Simulation summary

LDA predicts that CoRuPd4Al6 [No. 139] has a ΔE_f of -0.84 eV/atom.

r2SCAN predicts that WNb2AlC2 [No. 156] has an electronic density of states near the Fermi level (within about 0.4 eV) of 0.404 states/eV per atom.